With PBEsol ΔSCF on HSE06 geometries, we obtain for the mean line of the regular O atoms inside the amorphous SiO2 in a stack of structural model 4 of SiO₂ on (001)-oriented Si (remark: one small model of the interface) a core-level O 1s binding energy (from the valence band maximum of Si, calibrated to one measured line) of 532.78 eV.

Calculations on SiHF₂* → SiHF* + F* on Ru(0001) with harmonic transition-state theory on rev-vdW-DF2 (remark: this method missed its lab check on barriers; further bonds break past the saddle) yield a log10 of the forward rate constant in s⁻¹ (200 °C) of 1.2, a log10 of the forward rate constant in s⁻¹ (300 °C) of 3.2 and a log10 of the forward rate constant in s⁻¹ (400 °C) of 4.7.